Calculated properties

formula, system, theory, remark, result
"SiOCH model surface of methylated a-SiO2 (2.8 Si-CH3/nm², 1.4 OH/nm²)", "reaction [CHO2]* + Ru(EtCp)2 → EtCp* + [CHO2]Ru(EtCp) (Ru(EtCp)2 = bis(ethylcyclopentadienyl)ruthenium) at a full inhibitor layer of HCOOH (bound by HCOOH + OH* → CHO2* + H2O; 1.4 per nm²), less one molecule per cell,, 1.45 nm² surface unit cell", rev-vdW-DF2//r²SCAN+rVV10, "not checked against measurements; from a constrained structure, not a true saddle; one patch of a glass that a learned potential made; the slab may have a lower form", ΔE‡ relative to the separated reactants 2.80 eV; reaction barrier from the adsorbed state 3.39 eV
"NH2/NH-terminated amorphous Si3N4 (4.3 NH2/nm², 4.3 NH/nm²)", "reaction N-H* + MoO2Cl2 → N-MoO2Cl* + HCl at a full inhibitor layer of benzenethiol (bound by PhSH + NH2* → C6H5S* + NH3; 3.4 per nm²), 1.16 nm² surface unit cell", ωB97M-V//r²SCAN+rVV10, not checked against measurements; its edge-sharing tetrahedra may be unusually reactive; one patch of a glass that a learned potential made; the slab has a lower form, "ΔE‡ relative to the separated reactants 0.89 eV; reaction barrier from the adsorbed state 1.56 eV; reaction energy with the products still adsorbed, referenced to the separated reactants 0.31 eV; ΔE_rxn (separated reactants → separated products) 0.68 eV"